Computed values

[CCSD(T) with measured sublimation enthalpies and rev-vdW-DF2's formation energy of the solid] reaction 1/2 [RhCl(CO)2]2(g) + 2 AlI3(g) → RhAl(s) + AlClI2(g) + 2 CO(g) + 2 I2(g): reaction enthalpy ΔH at T = 298 K = 1.89 eV